Simulation summary

zinc blende Al0.75Sc0.25N doped with 4.17% Y on the cation sites (fully relaxed, single Al34Sc12Y2N48 SQS) was studied in r2SCAN+rVV10, where its effective coordination number of N equals 3.8 and its mean bond length of N equals 1.944 Å.

Within r2SCAN+rVV10, layered hexagonal phase of Al0.75Sc0.25N with an yttrium cation fraction of 16.7%, constrained to stay flat (epitaxially strained to the (0001) plane of the wurtzite phase at 0% biaxial strain, single Al28Sc12Y8N48 SQS) is found to have an effective coordination number of N of 3.4 and a mean bond length of N of 1.937 Å.

Within r2SCAN+rVV10, layered hexagonal phase of Al0.67Sc0.33N with a boron cation fraction of 4.17%, constrained to stay flat (fully relaxed, single Al30Sc16B2N48 SQS) is found to have an effective coordination number of N of 4.0 and a mean bond length of N of 1.953 Å.

Within r2SCAN+rVV10, layered hexagonal (held flat) GaN with Mg on 4.17% of the cation sites and Hf on 4.17% of the cation sites (stress-free, one quasi-random Ga44Mg2Hf2N48 cell) is found to have an effective coordination number of N of 3.6 and a mean bond length of N of 1.955 Å.

Within r2SCAN+rVV10, wz-GaN:Ca,Hf with 8.33% Ca and 8.33% Hf as percentages of all cation sites ((0001) epitaxial film, -2% biaxial strain, alloy modeled by one Ga40Ca4Hf4N48 SQS) is found to have an effective coordination number of N of 3.8 and a mean bond length of N of 1.951 Å.

zinc blende AlN with Sr on 16.7% of the cation sites and Zr on 16.7% of the cation sites (stress-free, one quasi-random Al32Sr8Zr8N48 cell) was studied in r2SCAN+rVV10, where its effective coordination number of N equals 3.3 and its mean bond length of N equals 1.948 Å.

rock-salt GaN co-doped with 25 at.% Ca and 12.5 at.% Ta (cation basis) (fully relaxed, single Ga30Ca12Ta6N48 SQS) was studied in r2SCAN+rVV10, where its effective coordination number of N equals 3.9 and its mean bond length of N equals 2.067 Å.

Mg+Hf co-substituted GaN in the zinc blende structure (cation site fractions: Mg 16.7%, Hf 16.7%) (fully relaxed, single Ga32Mg8Hf8N48 SQS) was studied in r2SCAN+rVV10, where its effective coordination number of N equals 3.9 and its mean bond length of N equals 1.986 Å.

Within r2SCAN+rVV10, wurtzite-type Al0.75Sc0.25N substituted with zinc on 18.8% of the cation sites and compensating nitrogen vacancies on 6.25% of the nitrogen sites (fully relaxed, single Al27Sc12Zn9N45 SQS) is found to have an effective coordination number of N of 3.8 and a mean bond length of N of 1.938 Å.

vacancy-compensated Hf-doped zinc-blende Al0.67Sc0.33N (Hf on 6.25% and vacancies on 2.08% of cation sites) (fully relaxed, single Al28Sc16Hf3N48 SQS) was studied in r2SCAN+rVV10, where its effective coordination number of N equals 3.7 and its mean bond length of N equals 1.962 Å.